Calculated properties

formula; symmetry; case; method; result
bixbyite indium oxide; Ia3̄, No. 206; O-Ga pair (Oᵢ–Ga_In), In site (6 × O, 2.13–2.23 Å), q = +2; r2SCAN meta-GGA; "mean Bader charge on 2 In atoms at 3.4 Å from the defect centre 1.93 e; mean Bader charge on 2 In atoms at 3.5 Å from the defect centre 1.94 e; mean Bader charge on 3 In atoms at 3.7 Å from the defect centre 1.94 e; In Bader charge (one atom, 3.8 Å from the defect center) 1.93 e; O Bader charge (one atom, 4.0 Å from the defect center) -1.28 e; mean Bader charge on 2 O atoms at 4.2 Å from the defect centre -1.28 e"
InGaZnO4; P2/m; In on Zn's site, Ga and Zn ordered in rows, charge +1, atom: In with 5 O at 2.05 to 2.25 Å, part of the defect; r2SCAN meta-GGA; In Bader charge q (ground state) 1.90 e